{"formula": "fourth transition state in the aqueous cleavage of the Si-Si bond of Si(SiH3)2(OH)-SiH3 (a cluster model of silicon) by water", "case": "4 further explicit waters, in pure water, associative path; at this point: 2 H transfers", "xc": "ωB97M-V/SMD//B3LYP-D4", "IAO charge on the central Si atom [e]": 1.02, "IAO-derived partial atomic charge on the Si being displaced [e]": -0.09}
{"formula": "second intermediate in the aqueous cleavage of the Si-Si bond of Si(SiH3)(OH)F-SiH3 (a cluster model of silicon) by HF2⁻", "case": "3 further explicit waters, etchant at 1 mol/L, associative path; at this point: with the bond broken and a new group on the center", "xc": "ωB97M-V/SMD//B3LYP-D4", "IAO charge on the central Si atom [e]": 1.65, "IAO-derived partial atomic charge on the Si being displaced [e]": -0.27}
{"formula": "second transition state in the aqueous cleavage of the Si-Ge bond of Si(GeH3)(OH)2-GeH3 (a cluster model of SiGe) by acid hydrolysis with H3O⁺", "case": "3 further explicit waters, etchant at 1 mol/L, direct path with no adduct; at this point: 2 H transfers", "xc": "ωB97M-V/SMD//B3LYP-D4", "IAO charge on the central Si atom [e]": 1.57, "IAO-derived partial atomic charge on the Ge being displaced [e]": -0.18}
{"formula": "the third transition state in the aqueous cleavage of the Si-O bond of SiF3-OSi(OH)3 (a cluster model of SiO2) by HCl", "case": "3 further explicit waters, etchant at 1 mol/L, its parts already together, associative path; at this point: Si-O breaks", "xc": "ωB97M-V/SMD//B3LYP-D4", "IAO charge on the central Si atom [e]": 1.89, "IAO-derived partial atomic charge on the O being displaced [e]": -0.90}